orthorhombic rhodium platinum germanide (RhPtGe<sub>2</sub>) in Pmn2<sub>1</sub> by DFT (PBEsol) => Debye temperature from elastic constants 342.1 K
orthorhombic gadolinium palladium silicide (GdPd<sub>2</sub>Si) in Pnma, (100) facet, 11.0 Å film by DFT (PBEsol) => surface energy per unit area 1.8 J/m^2
Ti4Cr2C3N3 in P3m1, neutral Cr-on-Ti antisite (site 4 of 4), 48-atom cell by r2SCAN meta-GGA => mean density of states in a window of roughly ±0.4 eV centred on E<sub>F</sub> 0.272 states/eV per atom, electron spin polarization in an energy window around E<sub>F</sub> 6.47 %, M<sub>tot</sub> per cell 21.9 Bohr magnetons, largest atomic spin magnetic moment 2.463 Bohr magnetons
ferroelectric LiNbO<sub>3</sub> in R3c, substitutional scandium on the lithium site, 1 in 8 by r2SCAN meta-GGA => lattice parameter a 5.183 angstrom, c-axis lattice parameter 13.93 angstrom, average distance from the impurity site to the 6 nearest atoms 2.123 angstrom, ΔV<sub>atom</sub>/V<sub>atom</sub> 2.096 %
(101) tetragonal intermetallic Co<sub>2</sub>ZnAl<sub>3</sub> surface in P4/mmm, 10.9 Å film by r2SCAN meta-GGA (remark: doubtful) => work function Φ 4.1 eV
(110) tetragonal In<sub>2</sub>GeS surface in I-42d, 6.3 Å film by HSE06 hybrid DFT => mean nearest-neighbour distance 2.596 angstrom, film thickness t from the outermost nuclear positions 5.686 angstrom, minimum nearest-neighbour distance 2.529 angstrom
SrMnSb2 in P4/nmm, (100) surface, 8.7 Å film by SCAN+rVV10 (remark: not the ground state; doubtful) => work function Φ 3.6 eV
NiCuAl3 in R3m, (11-20) surface, 4.2 Å film by HSE06 hybrid DFT => calculated VBM–CBM gap 0.0 eV
trigonal barium iridium platinum oxide (BaIrPtO<sub>6</sub>) in P312, neutral platinum self-interstitial, 27-atom cell by B3LYP => calculated electronic gap between occupied and empty levels 0.659 eV, M<sub>tot</sub> per cell 5 Bohr magnetons, largest atomic spin magnetic moment 0.752 Bohr magnetons
GeBiSbTe4 in Pm, sheet, 2 layers by r²SCAN+rVV10 => cleaving energy 0.3 J/m^2
Na2SrSnCl6 in R3, neutral Na vacancy (site 1 of 2), 30-atom cell by r2SCAN meta-GGA => M<sub>tot</sub> per cell 1 Bohr magnetons, largest atomic spin magnetic moment 0.304 Bohr magnetons
tetragonal ThCuAsO in P4/nmm by r2SCAN meta-GGA => formation energy per atom -2.1 eV atom⁻¹